DFT results

| Formula | Symmetry | Functional | Result |
|---|---|---|---|
| MgCdSnF₆ | P312 | r²SCAN with spin–orbit coupling | spin splitting of the valence band 1 meV; conduction-band spin splitting Δ_c 0.00 meV; spin-splitting coefficient α_CB 0.06 eV Å |
| Sc6GaAs2 | P-62m | r²SCAN | saturation magnetization 0.38 T; spin polarization P at the Fermi energy -56 % |
| BaMg₂V₂O₈ | R3̄ | r²SCAN | formation enthalpy -2.96 eV atom⁻¹ |
| La2YGaC | P4/mmm | r²SCAN | ρ × λ (worst axis) 55.2 ×10⁻¹⁶ Ω m² |
| PrPtSi | I4₁md | r²SCAN | average QTAIM atomic volume of Pr 20.0 Å^3; average QTAIM atomic volume of Pt 27.2 Å^3; average QTAIM atomic volume of Si 17.8 Å^3 |
| Sc₃Ni₂IrSn₃ | P6̄2m | r²SCAN | absorptive part ε_2 of the interband dielectric function averaged from 800 to 2500 nm 14 |
| Ca6PdAg5 | Cmmm | r²SCAN | formation enthalpy -0.34 eV atom⁻¹ |
| ScNi₄Bi | F4̄3m | r²SCAN | average QTAIM atomic volume of Sc 10.4 Å^3; average QTAIM atomic volume of Ni 13.1 Å^3; average QTAIM atomic volume of Bi 21.3 Å^3 |